Er2 Rh1 Si3 [C222₁] by r2SCAN+rVV10 -> mass per unit volume 7.74 g/cm3, energy above the convex hull of competing phases 53 meV/atom, DOS at the Fermi level 0.45 per eV per atom
C [Immm], (121) surface by r2SCAN+rVV10 -> surface formation energy 0.11 J m-2; vs experiment: C (graphite, P63/mmc): mean surface energy = 0.11 J/m² (powder)
Cd1 Cu2 Ga6 Ti3 [P4/mmm] by vdW-DF-cx -> net magnetic moment μ 0.00 μB per atom
N24 Si7 Sn5 Zn12 [P1], (3-11) face by r2SCAN+rVV10 (remark: may be polar) -> surface formation energy 2.13 J m-2
Ba1 N2 O3 Si1 Y2 [I4cm] by r2SCAN+rVV10 -> formation energy from the elements -2.74 eV per atom
Mg2ScAlO5 [Cmcm] by HSE06 -> computed bandgap 5.65 eV
Hf1 Ho2 Mg1 O6 [P2₁/c] by r²SCAN -> modulus of elasticity in shear 84.3 GPa, tensile modulus 216 GPa
Be2 I5 Rb1 [P31m] by r2SCAN+rVV10 -> average volume per atom 35.3 Å3/atom